First-principles data

Within transition-state theory on r²SCAN+rVV10 (no better than guessing on published processes), the initial uptake of tricarbonyl(trimethylenemethane)ruthenium after the inhibitor bis(dimethylamino)dimethylsilane (100 Pa; a layer with a one-molecule gap in each cell wherever it stays) on bare Ru(0001) vs. hydroxylated m-ZrO2(-111), σ(μ-OH) = 4.5 nm⁻² (at 10 Pa precursor) (remark: this method missed its lab check on sticking probabilities; first steps on ideal surfaces, not a film's selectivity; the limits are for a further step that takes 1 s or no time; this approach missed its lab check on selectivity; uptake on Ru(0001) may be too high; uptake on ZrO2 is rough) is found to have a lower estimate of log10 of the relative uptake rate, Ru(0001) vs. ZrO2, at T = 150 °C of 8.5, a lower estimate of log10 of the relative uptake rate, Ru(0001) vs. ZrO2, at T = 250 °C of 7.7, an upper limit of log10 of the uptake rate on Ru(0001) over that on ZrO2 at 150 °C of 11.9 and an upper limit of log10 of the uptake rate on Ru(0001) over that on ZrO2 at 250 °C of 10.5.